Simulation summary

Compound, System, Method, Excess of the least direct gap over the band gap by G0W0 from HSE06 [eV]
rock-salt CdSe, start: HSE06, G0W0@HSE06, 1.39